* monoclinic HfO2, vacancy–F complex (V_Hf–F_O): DFT-HSE06 (remark: v_Hf(-4) may not be converged) Eb (F_O (q = +1) + V_Hf (q = -4) -> (F_O–V_Hf) (q = -3), positive = bound) 1.89 eV